Computed values

Calculations on PbGeCSe in R3m with rev-vdW-DF2 yield a volume of 20.0 A^3/atom.